First-principles data

AlB2-type B<sub>2</sub>Y (P6/mmm); CHGNet 0.3.0 (machine-learned potential); lowest zone-center optical phonon frequency (negative if imaginary) 228.9 1/cm
orthorhombic CGe<sub>4</sub>Si<sub>5</sub> (Imm2), +1% (001) biaxial strain; GFN1-xTB (tight binding); lowest zone-center optical phonon frequency (negative if imaginary) 19.04 1/cm
tetragonal MoRu intermetallic (P4/mmm), lattice parameters set to MoCu values; DFT (LDA); lowest zone-center optical phonon frequency (negative if imaginary) 173.3 1/cm
hexagonal O<sub>2</sub>Si (P6<sub>2</sub>22), +3% (10-10) biaxial strain; MACE-MPA-0 (machine-learned potential); lowest zone-center optical phonon frequency (negative if imaginary) 52.05 1/cm
rhombohedral ZnPbCl<sub>6</sub> (zinc lead chloride) (R-3); DFT-PBE; lowest zone-center optical phonon frequency (negative if imaginary) 51.92 1/cm
Ga4Sb3P (P-43m); DFT-PBE; lowest zone-center optical phonon frequency (negative if imaginary) 60.83 1/cm
tetragonal Ba<sub>2</sub>ScTaO<sub>6</sub> (barium scandium tantalum oxide) (P4/mmm); SevenNet-0 (machine-learned potential); lowest zone-center optical phonon frequency (negative if imaginary) -97.69 1/cm
cubic LiPd<sub>2</sub>Sn intermetallic (Fm-3m); DFT-PBEsol; lowest zone-center optical phonon frequency (negative if imaginary) 120.0 1/cm